Relaxed structures from a DFT study of these cases:
- an As vacancy with added O near the interface of Al2O3 on Ga-terminated GaAs(001)
- an As vacancy near the interface of Al2O3 on Ga-terminated GaAs(001)

They can include metastable forms and reference structures, such as a clean host or a free molecule. Learned potentials proposed many of the starting structures, and made any amorphous part.

A periodic cell (Al56As47Ga56H2O96, charge +1), relaxed in HSE06:
257
Lattice="11.3358 0 0 0 11.3358 0 -0.0466 0.1965 31.2178" pbc="T T T"
O 1.745 4.107 0.231
Ga 8.655 8.702 0.152
Ga 2.564 8.831 0.228
Ga 8.154 2.746 0.254
Ga 5.787 5.502 0.323
Ga 0.118 11.261 0.311
Ga 5.254 0.477 0.476
Ga 2.854 2.911 0.966
As 9.797 4.301 1.385
As 1.24 7.164 1.471
As 7.046 7.277 1.481
As 4.084 10.069 1.704
As 9.872 10.067 1.739
As 1.317 1.35 1.91
As 6.943 1.472 1.873
As 4.352 4.452 1.957
Ga 8.437 5.752 2.909
Ga 11.198 2.979 2.987
Ga 2.668 5.853 3.03
Ga 11.271 8.542 3.048
Ga 5.586 8.614 2.995
Ga 8.422 0.053 3.193
Ga 2.76 0.024 3.292
Ga 5.678 2.975 3.332
As 9.818 7.137 4.445
As 9.817 1.578 4.505
As 1.298 4.364 4.451
As 4.132 7.242 4.459
As 6.962 9.973 4.532
As 4.171 1.523 4.614
As 7.109 4.451 4.567
As 1.292 9.939 4.58
Ga 11.225 0.114 5.904
Ga 2.699 2.96 5.933
Ga 5.557 5.818 5.884
Ga 11.233 5.762 5.901
Ga 8.407 8.55 5.9
Ga 5.583 0.088 5.984
Ga 8.444 2.97 5.97
Ga 2.75 8.591 5.972
As 4.151 4.385 7.315
As 9.811 10.014 7.31
As 1.293 1.52 7.356
As 7.005 1.54 7.358
As 9.843 4.372 7.388
As 1.307 7.176 7.356
As 6.965 7.192 7.357
As 4.134 10.028 7.395
Ga 8.425 0.104 8.739
Ga 5.548 2.952 8.739
Ga 2.695 0.104 8.796
Ga 11.222 2.926 8.789
Ga 2.739 5.777 8.751
Ga 8.384 5.777 8.769
Ga 5.564 8.617 8.781
Ga 11.226 8.62 8.754
As 4.142 1.529 10.17
As 9.804 1.497 10.217
As 6.969 4.349 10.189
As 1.323 4.357 10.153
As 4.119 7.219 10.196
As 9.795 7.216 10.183
As 1.248 10.04 10.247
As 7.008 10.045 10.161
Ga 11.246 5.787 11.536
Ga 5.614 0.136 11.553
Ga 2.697 2.927 11.562
Ga 8.351 2.891 11.611
Ga 5.544 5.786 11.567
Ga 2.678 8.611 11.636
Ga 8.418 8.672 11.603
Ga 11.165 0.109 11.724
As 9.864 4.316 12.914
As 4.084 4.383 12.938
As 6.987 7.238 12.987
As 4.166 10.103 12.975
As 1.335 1.541 13.058
As 6.917 1.523 13.086
As 1.248 7.164 13.059
As 9.684 10.053 13.194
Ga 8.447 5.736 14.237
Ga 5.254 8.383 14.258
Ga 5.409 2.979 14.384
Ga 11.237 2.978 14.44
Ga 2.704 5.713 14.425
Ga 2.848 0.203 14.465
Ga 11.272 8.696 14.484
Ga 8.163 11.427 14.685
As 6.971 4.429 15.573
As 9.852 1.5 15.832
As 9.886 6.992 15.791
As 1.566 9.985 15.799
As 3.964 7.196 15.898
O 7.003 10.757 15.945
As 4.117 1.657 16.007
As 1.365 4.281 15.953
Ga 8.266 2.95 16.925
Ga 0.198 0.189 17.018
Ga 5.587 5.799 17.008
Ga 5.966 0.432 17.068
Ga 0.253 5.944 17.347
Ga 2.396 2.703 17.63
Ga 8.409 7.4 17.567
Ga 2.655 8.627 17.707
O 7.037 1.825 17.883
O 6.673 7.126 17.943
O 0.946 7.662 17.915
H 4.981 4.761 18.013
O 1.297 1.218 18.208
O 8.733 3.78 18.478
O 11.211 10.353 18.459
O 4.984 11.146 18.545
O 4.349 8.343 18.6
O 11.3 5.067 18.94
Al 11.168 8.654 18.872
O 2.841 3.889 18.999
O 9.537 7.828 18.978
O 2.41 9.989 19.186
Al 7.576 2.438 19.509
Al 5.823 7.588 19.565
Al 1.163 11.268 19.57
Al 10.069 3.879 19.707
Al 4.138 9.717 19.737
Al 5.284 0.766 19.959
O 6.418 3.772 20.083
Al 4.407 4.034 20.075
Al 1.415 4.737 20.159
O 4.939 6.02 20.208
O 6.976 0.752 20.292
O 9.181 2.3 20.276
O 1.913 6.587 20.309
O 0.379 3.159 20.378
O 7.369 6.874 20.387
O 6.133 9.28 20.396
O 4.393 2.193 20.572
O 0.053 8.603 20.637
Al 8.896 7.649 20.684
Al 7.263 5.167 20.832
O 10.939 11.28 20.781
O 9.079 4.91 20.892
O 1.905 0.864 21.006
Al 3.502 6.67 21.052
O 3.936 8.41 21.113
O 8.78 9.356 21.098
O 4.358 11.01 21.057
Al 7.366 10.497 21.187
Al 9.769 1.126 21.347
O 3.113 4.629 21.284
Al 0.616 7.062 21.447
Al 10.439 9.805 21.609
Al 3.486 1.124 21.726
Al 0.939 2.181 21.692
O 0.33 5.291 21.667
O 9.915 7.129 22.098
O 8.594 0.235 22.212
Al 5.077 9.224 22.248
Al 10.025 5.245 22.429
O 6.781 5.19 22.537
O 10.787 1.837 22.623
O 2.162 2.759 22.843
O 6.499 10.306 22.814
O 3.572 6.566 22.911
Al 2.989 4.46 23.048
O 1.078 7.669 23.047
O 6.086 7.847 23.037
O 6.693 2.102 23.263
O 9.043 3.843 23.329
Al 5.407 6.166 23.341
O 10.779 9.687 23.336
O 4.025 0.826 23.385
Al 7.251 3.781 23.529
O 4.644 4.384 23.619
O 3.749 9.396 23.556
Al 7.686 0.334 23.75
Al 2.67 7.918 23.819
Al 10.681 7.607 23.856
Al 9.863 2.443 24.01
O 10.662 5.812 24.049
Al 7.172 8.838 24.106
O 1.522 0.673 24.271
Al 5.348 1.591 24.261
Al 3.104 10.892 24.412
Al 0.412 10.655 24.484
Al 1.553 2.571 24.619
O 2.043 4.444 24.576
O 8.273 10.174 24.555
O 8.799 7.8 24.697
O 8.778 1.379 24.836
O 11.173 3.073 24.969
O 1.805 9.666 24.991
O 5.312 6.281 25.087
O 6.444 0.48 25.195
O 6.825 4.206 25.167
Al 5.018 4.445 25.412
Al 10.886 4.789 25.421
O 4.673 2.633 25.483
O 2.347 7.178 25.489
Al 9.508 9.38 25.508
O 11.047 8.179 25.578
O 6.13 8.947 25.621
O 10.637 10.773 25.832
O 4.013 11.396 25.887
Al 2.257 5.455 26.035
Al 1.359 8.465 26.234
O 9.402 5.128 26.338
Al 7.804 1.143 26.415
O 2.033 2.288 26.374
Al 5.863 7.328 26.35
Al 5.662 10.52 26.363
Al 8.967 7.095 26.513
Al 3.709 1.717 26.582
O 3.77 4.854 26.646
Al 7.614 4.566 26.726
O 0.638 5.222 26.751
O 7.348 6.501 26.824
O 7.929 2.773 27.033
O 8.891 8.909 27.096
O 4.62 7.239 27.588
Al 10.545 11.085 27.561
O 6.689 11.487 27.599
O 9.08 0.681 27.798
Al 0.864 2.3 27.773
O 6.049 4.525 27.792
O 2.092 9.027 27.753
O 4.823 9.845 27.829
O 0.701 0.558 28.029
O 10.674 3.16 27.992
O 9.95 6.915 27.999
Al 10.398 5.171 28.1
O 4.35 1.667 28.197
Al 4.505 5.541 28.257
Al 9.015 2.649 28.424
Al 3.746 8.542 28.389
O 11.014 9.7 28.517
O 8.615 4.51 28.731
Al 9.664 8.548 28.766
Al 4.827 11.311 28.764
Al 1.427 10.358 28.921
O 1.869 2.846 29.109
O 3.009 5.408 29.079
Al 7.692 11.455 29.208
Al 6.941 4.856 29.283
O 3.026 11.295 29.286
Al 3.139 1.721 29.516
O 0.087 5.342 29.585
O 5.667 6.019 29.729
O 8.42 9.844 29.707
Al 1.71 4.588 29.775
O 8.285 1.849 29.872
O 3.511 8.498 30.065
O 6.006 11.453 30.074
H 10.753 0.965 30.395
O 9.775 7.727 30.469
O 1.174 10.16 30.704
O 6.906 4.235 30.921
O 3.931 1.976 31.043
Ga 10.849 6.261 31.135

A periodic cell (Al56As47Ga56H2O96, charge +1), relaxed in HSE06:
257
Lattice="11.3358 0 0 0 11.3358 0 -0.0466 0.1965 31.2178" pbc="T T T"
O 1.753 4.115 0.229
Ga 8.664 8.706 0.157
Ga 2.568 8.838 0.235
Ga 8.161 2.75 0.258
Ga 5.795 5.513 0.324
Ga 0.126 11.273 0.315
Ga 5.259 0.487 0.479
Ga 2.862 2.922 0.966
As 9.799 4.314 1.395
As 1.242 7.176 1.479
As 7.049 7.294 1.487
As 4.085 10.086 1.712
As 9.875 10.084 1.741
As 1.321 1.369 1.916
As 6.943 1.488 1.88
As 4.354 4.47 1.959
Ga 8.443 5.774 2.917
Ga 11.207 3.001 2.997
Ga 2.676 5.876 3.038
Ga 5.594 8.642 3.005
Ga 11.277 8.565 3.053
Ga 8.428 0.074 3.199
Ga 2.766 0.049 3.3
Ga 5.684 3.001 3.336
As 9.818 1.605 4.51
As 1.303 4.395 4.463
As 9.822 7.168 4.454
As 4.136 7.274 4.466
As 6.966 10.007 4.548
As 4.175 1.556 4.622
As 7.111 4.481 4.575
As 1.293 9.968 4.588
Ga 11.228 0.147 5.912
Ga 2.71 2.999 5.946
Ga 11.241 5.801 5.914
Ga 5.565 5.858 5.892
Ga 8.416 8.585 5.914
Ga 5.589 0.134 6.001
Ga 8.449 3.003 5.978
Ga 2.757 8.629 5.98
As 4.156 4.438 7.328
As 9.818 10.054 7.328
As 1.294 1.56 7.36
As 7.003 1.598 7.383
As 9.844 4.411 7.394
As 1.317 7.221 7.371
As 6.969 7.234 7.37
As 4.138 10.072 7.405
Ga 8.419 0.145 8.748
Ga 2.699 0.156 8.802
Ga 5.56 3.037 8.771
Ga 11.228 2.972 8.792
Ga 2.755 5.834 8.772
Ga 8.388 5.815 8.781
Ga 5.571 8.668 8.794
Ga 11.244 8.67 8.776
As 9.799 1.549 10.215
As 4.135 1.606 10.167
As 1.324 4.412 10.157
As 4.136 7.278 10.224
As 9.803 7.254 10.184
As 7.005 10.095 10.18
As 6.964 4.448 10.251
As 1.281 10.083 10.272
Ga 5.578 0.199 11.542
Ga 11.251 5.832 11.549
Ga 2.703 3.006 11.574
Ga 8.363 2.955 11.614
Ga 8.4 8.673 11.602
Ga 11.175 0.166 11.702
Ga 5.569 5.928 11.672
Ga 2.728 8.669 11.686
As 9.851 4.379 12.935
As 1.313 1.613 13.042
As 4.092 4.464 12.963
As 4.204 10.175 13.014
As 6.897 1.582 13.069
As 1.255 7.222 13.063
As 6.964 7.428 13.136
As 9.704 10.061 13.143
Ga 8.428 5.822 14.236
Ga 2.806 0.251 14.416
Ga 5.414 3.045 14.394
Ga 11.211 3.011 14.446
Ga 2.763 5.856 14.443
Ga 11.276 8.738 14.492
Ga 8.113 11.37 14.548
Ga 5.628 9.017 14.64
As 6.968 4.485 15.589
O 6.693 10.504 15.638
As 9.788 1.443 15.796
As 9.914 7.007 15.799
As 4.084 7.405 15.843
As 1.566 10.02 15.788
As 1.403 4.311 15.941
As 4.085 1.689 15.972
Ga 8.223 2.916 16.877
Ga 0.17 0.175 17.013
Ga 5.857 0.368 16.989
Ga 5.561 5.892 16.987
Ga 0.263 5.923 17.355
Ga 2.373 2.696 17.629
Ga 8.443 7.38 17.582
Ga 2.691 8.562 17.667
O 7.034 1.699 17.803
O 0.971 7.634 17.914
H 4.907 4.871 17.976
O 6.701 7.159 17.953
O 1.274 1.205 18.201
O 8.71 3.684 18.458
O 11.199 10.329 18.455
O 4.977 11.074 18.499
O 4.352 8.275 18.658
O 11.286 5.019 18.932
Al 11.203 8.63 18.878
O 2.84 3.856 19.007
O 9.57 7.795 18.992
O 2.391 9.945 19.171
Al 7.573 2.36 19.46
Al 5.846 7.551 19.583
Al 1.155 11.242 19.56
Al 10.054 3.819 19.694
Al 4.079 9.636 19.776
Al 5.275 0.696 19.916
O 6.411 3.717 20.037
Al 4.407 3.978 20.083
Al 1.403 4.696 20.16
O 4.966 5.985 20.244
O 6.967 0.69 20.256
O 9.169 2.238 20.261
O 1.913 6.539 20.312
O 0.369 3.117 20.378
O 7.391 6.824 20.381
O 6.126 9.221 20.444
O 4.397 2.134 20.543
O 0.074 8.573 20.645
Al 8.908 7.612 20.686
Al 7.255 5.112 20.814
O 10.938 11.245 20.784
O 9.076 4.85 20.882
O 1.903 0.833 21
O 4.346 10.965 21.03
Al 3.504 6.62 21.057
O 8.786 9.319 21.104
O 3.894 8.374 21.157
Al 7.363 10.455 21.199
Al 9.764 1.086 21.35
O 3.123 4.585 21.287
Al 0.62 7.023 21.453
Al 10.45 9.766 21.61
Al 3.492 1.077 21.708
Al 0.935 2.145 21.697
O 0.332 5.249 21.668
O 9.924 7.088 22.092
O 8.576 0.206 22.209
Al 5.086 9.169 22.26
Al 10.023 5.202 22.422
O 6.777 5.137 22.523
O 10.781 1.799 22.625
O 2.15 2.736 22.847
O 6.494 10.269 22.825
O 3.568 6.515 22.92
O 6.094 7.801 23.045
Al 2.989 4.433 23.054
O 1.079 7.63 23.054
O 6.688 2.065 23.264
O 9.041 3.807 23.328
Al 5.411 6.119 23.339
O 10.782 9.658 23.338
O 4.025 0.788 23.37
Al 7.251 3.742 23.529
O 4.646 4.343 23.622
O 3.759 9.357 23.574
Al 7.682 0.305 23.755
Al 2.675 7.881 23.821
Al 10.684 7.569 23.862
Al 9.863 2.411 24.013
O 10.659 5.774 24.046
Al 7.175 8.807 24.111
O 1.524 0.646 24.271
Al 5.341 1.555 24.26
Al 3.106 10.859 24.412
Al 0.414 10.629 24.485
Al 1.552 2.545 24.621
O 2.045 4.417 24.583
O 8.276 10.145 24.554
O 8.803 7.772 24.698
O 8.775 1.352 24.839
O 11.171 3.044 24.973
O 1.804 9.641 24.993
O 5.311 6.247 25.086
O 6.443 0.451 25.199
O 6.826 4.176 25.166
Al 5.018 4.412 25.414
Al 10.885 4.761 25.425
O 4.67 2.601 25.481
O 2.35 7.151 25.495
Al 9.513 9.354 25.508
O 11.05 8.15 25.581
O 6.131 8.921 25.623
O 10.639 10.749 25.833
O 4.014 11.371 25.883
Al 2.259 5.429 26.043
Al 1.361 8.441 26.237
O 9.402 5.108 26.341
Al 5.859 7.301 26.346
Al 7.802 1.123 26.419
O 2.032 2.263 26.376
Al 5.663 10.494 26.368
Al 8.967 7.073 26.516
Al 3.706 1.69 26.583
O 3.773 4.825 26.649
Al 7.613 4.545 26.726
O 0.637 5.198 26.754
O 7.346 6.479 26.822
O 7.929 2.753 27.035
O 8.892 8.889 27.096
O 4.617 7.222 27.585
Al 10.545 11.068 27.562
O 6.69 11.468 27.604
O 9.081 0.665 27.802
Al 0.863 2.285 27.777
O 6.049 4.507 27.796
O 2.092 9.011 27.756
O 4.822 9.828 27.835
O 0.699 0.543 28.032
O 10.674 3.144 27.997
O 9.946 6.897 28.005
Al 10.395 5.154 28.105
O 4.352 1.65 28.196
Al 4.504 5.524 28.255
Al 9.014 2.634 28.427
Al 3.746 8.524 28.394
O 11.015 9.684 28.519
O 8.614 4.494 28.732
Al 9.664 8.533 28.768
Al 4.828 11.296 28.77
Al 1.427 10.346 28.924
O 1.87 2.838 29.109
O 3.002 5.406 29.068
Al 7.692 11.445 29.213
Al 6.942 4.849 29.284
O 3.026 11.286 29.29
Al 3.141 1.713 29.517
O 0.084 5.332 29.589
O 5.666 6.011 29.727
O 8.422 9.836 29.709
Al 1.709 4.582 29.771
O 8.286 1.84 29.879
O 3.51 8.496 30.07
O 6.006 11.448 30.079
H 10.768 0.98 30.397
O 9.779 7.724 30.474
O 1.173 10.163 30.709
O 6.915 4.242 30.927
O 3.934 1.982 31.041
Ga 10.855 6.259 31.139

A periodic cell (Al56As47Ga56H2O96, net moment 1 μB), relaxed in HSE06:
257
Lattice="11.3358 0 0 0 11.3358 0 -0.0466 0.1965 31.2178" pbc="T T T"
O 1.743 4.098 0.228
Ga 8.668 8.7 0.153
Ga 2.572 8.832 0.229
Ga 8.163 2.745 0.256
Ga 5.8 5.51 0.32
Ga 0.131 11.267 0.313
Ga 5.261 0.48 0.475
Ga 2.863 2.913 0.965
As 9.804 4.307 1.392
As 1.246 7.17 1.475
As 7.055 7.287 1.487
As 4.09 10.077 1.708
As 9.88 10.076 1.739
As 1.326 1.359 1.918
As 6.945 1.48 1.876
As 4.357 4.464 1.952
Ga 8.448 5.767 2.92
Ga 11.211 2.994 2.999
Ga 2.681 5.869 3.039
Ga 5.599 8.635 3.008
Ga 11.282 8.557 3.054
Ga 8.432 0.067 3.199
Ga 2.772 0.039 3.303
Ga 5.686 2.994 3.334
As 9.822 1.597 4.51
As 1.307 4.388 4.462
As 9.828 7.159 4.455
As 4.142 7.266 4.466
As 6.972 9.999 4.548
As 4.18 1.547 4.622
As 7.115 4.471 4.573
As 1.298 9.958 4.588
Ga 11.233 0.138 5.917
Ga 5.571 5.849 5.898
Ga 11.247 5.792 5.922
Ga 8.423 8.578 5.92
Ga 5.594 0.127 6.008
Ga 2.715 2.99 5.95
Ga 8.453 2.994 5.983
Ga 2.762 8.619 5.986
As 4.162 4.428 7.329
As 9.822 10.047 7.332
As 1.299 1.551 7.36
As 7.008 1.589 7.386
As 9.849 4.401 7.397
As 1.322 7.21 7.375
As 6.978 7.224 7.37
As 4.144 10.062 7.406
Ga 2.703 0.146 8.81
Ga 8.426 0.139 8.762
Ga 5.566 3.028 8.782
Ga 11.234 2.96 8.802
Ga 2.762 5.823 8.783
Ga 8.396 5.807 8.793
Ga 5.579 8.657 8.8
Ga 11.247 8.66 8.786
As 9.806 1.542 10.225
As 4.14 1.595 10.17
As 1.33 4.399 10.16
As 9.811 7.243 10.192
As 4.148 7.266 10.225
As 7.011 10.084 10.182
As 6.969 4.441 10.255
As 1.284 10.075 10.273
Ga 5.583 0.187 11.553
Ga 2.709 2.995 11.587
Ga 8.373 2.958 11.631
Ga 11.265 5.822 11.566
Ga 8.404 8.663 11.617
Ga 11.175 0.15 11.721
Ga 5.576 5.92 11.691
Ga 2.734 8.657 11.688
As 1.315 1.602 13.047
As 9.852 4.387 12.952
As 4.095 4.452 12.972
As 4.203 10.162 13.012
As 6.908 1.573 13.065
As 1.276 7.215 13.058
As 6.973 7.412 13.145
As 9.722 10.034 13.153
Ga 8.471 5.853 14.296
Ga 2.803 0.23 14.428
Ga 5.429 3.038 14.402
Ga 11.214 3.008 14.455
Ga 2.764 5.846 14.463
Ga 11.243 8.644 14.53
Ga 8.119 11.347 14.543
Ga 5.62 8.997 14.646
As 6.981 4.477 15.586
O 6.664 10.512 15.597
As 9.79 1.426 15.789
As 1.556 9.988 15.773
As 9.86 7.077 15.877
As 4.106 7.372 15.863
As 4.084 1.681 15.968
As 1.367 4.331 15.956
Ga 8.219 2.896 16.868
Ga 0.177 0.156 17.005
Ga 5.859 0.351 16.986
Ga 5.632 5.892 17.03
Ga 0.177 5.957 17.363
Ga 8.287 8.079 17.522
Ga 2.36 2.704 17.611
Ga 2.689 8.548 17.665
O 7.026 1.684 17.805
O 0.979 7.638 17.925
H 4.926 4.847 17.975
O 6.715 7.128 17.989
O 1.275 1.205 18.19
O 8.724 3.62 18.46
O 11.211 10.336 18.463
O 4.981 11.057 18.497
O 4.333 8.257 18.678
O 11.284 5.005 18.933
Al 11.195 8.63 18.881
O 2.834 3.849 19.001
O 9.597 7.801 18.979
O 2.399 9.958 19.17
Al 7.584 2.355 19.458
Al 5.864 7.532 19.565
Al 1.16 11.241 19.551
Al 10.052 3.813 19.694
Al 4.072 9.626 19.779
Al 5.286 0.685 19.906
O 6.42 3.714 20.037
Al 4.412 3.982 20.062
Al 1.403 4.688 20.146
O 6.975 0.674 20.259
O 9.157 2.248 20.308
O 4.966 5.976 20.251
O 1.912 6.527 20.307
O 0.363 3.107 20.381
O 7.38 6.836 20.434
O 4.407 2.127 20.529
O 6.108 9.21 20.462
Al 8.922 7.601 20.632
O 0.112 8.591 20.651
Al 7.256 5.119 20.808
O 10.941 11.246 20.795
O 9.077 4.854 20.88
O 1.908 0.833 21.001
Al 3.502 6.62 21.044
O 4.354 10.96 21.031
O 8.789 9.307 21.105
O 3.863 8.376 21.175
Al 7.369 10.439 21.193
O 3.126 4.572 21.278
Al 9.764 1.077 21.363
Al 0.62 7.022 21.443
Al 10.453 9.755 21.601
Al 3.503 1.072 21.69
Al 0.934 2.138 21.696
O 0.344 5.241 21.675
O 9.948 7.091 22.07
O 8.578 0.193 22.219
Al 5.087 9.163 22.245
Al 10.03 5.207 22.408
O 6.773 5.126 22.523
O 10.786 1.786 22.64
O 6.499 10.259 22.832
O 2.137 2.742 22.852
O 3.567 6.5 22.915
Al 2.98 4.434 23.04
O 1.085 7.626 23.052
O 6.082 7.796 23.052
O 6.692 2.06 23.262
O 9.046 3.808 23.331
Al 5.41 6.111 23.327
O 10.774 9.648 23.342
O 4.02 0.794 23.365
Al 7.256 3.738 23.521
O 4.636 4.331 23.62
O 3.763 9.358 23.579
Al 7.678 0.302 23.752
Al 10.69 7.575 23.843
Al 2.685 7.874 23.801
Al 9.863 2.411 24.014
O 10.652 5.78 24.042
Al 7.168 8.813 24.099
Al 5.337 1.561 24.25
O 1.522 0.648 24.272
Al 3.103 10.859 24.404
Al 0.41 10.632 24.476
Al 1.547 2.547 24.614
O 2.04 4.421 24.581
O 8.266 10.149 24.57
O 8.8 7.774 24.692
O 8.771 1.354 24.842
O 11.169 3.044 24.98
O 1.799 9.648 24.991
O 5.309 6.236 25.08
O 6.435 0.455 25.198
O 6.823 4.166 25.162
Al 5.011 4.407 25.403
Al 10.888 4.764 25.415
O 4.67 2.598 25.482
O 2.357 7.154 25.487
Al 9.513 9.35 25.497
O 11.049 8.143 25.578
O 6.128 8.917 25.621
O 10.637 10.747 25.829
O 4.008 11.366 25.882
Al 2.26 5.432 26.032
Al 1.363 8.441 26.222
O 9.404 5.102 26.34
Al 5.859 7.295 26.334
Al 7.797 1.123 26.414
O 2.031 2.262 26.373
Al 5.659 10.491 26.356
Al 8.97 7.072 26.504
Al 3.703 1.685 26.577
O 3.772 4.825 26.649
Al 7.612 4.542 26.715
O 0.638 5.202 26.751
O 7.348 6.475 26.813
O 7.929 2.752 27.038
O 8.897 8.887 27.092
O 4.62 7.217 27.581
Al 10.542 11.06 27.556
O 6.683 11.468 27.603
O 2.091 9.005 27.749
O 9.077 0.657 27.801
Al 0.864 2.279 27.769
O 6.056 4.505 27.799
O 4.824 9.824 27.83
O 0.696 0.538 28.028
O 10.676 3.139 27.996
O 9.944 6.892 28
Al 10.402 5.151 28.096
O 4.352 1.65 28.19
Al 4.513 5.519 28.252
Al 9.016 2.634 28.427
Al 3.747 8.522 28.384
O 11.015 9.68 28.52
O 8.625 4.491 28.739
Al 9.666 8.527 28.76
Al 4.838 11.297 28.756
Al 1.429 10.342 28.916
O 1.869 2.829 29.106
O 3.026 5.383 29.089
Al 7.697 11.442 29.207
Al 6.953 4.851 29.283
O 3.03 11.281 29.28
Al 3.143 1.707 29.511
O 0.095 5.332 29.581
O 5.683 6.019 29.724
O 8.422 9.831 29.707
Al 1.714 4.571 29.771
O 8.291 1.836 29.878
O 3.508 8.486 30.062
O 6.009 11.445 30.075
H 10.771 0.976 30.398
O 9.783 7.719 30.469
O 1.179 10.16 30.704
O 6.915 4.236 30.923
O 3.933 1.974 31.038
Ga 10.86 6.253 31.133
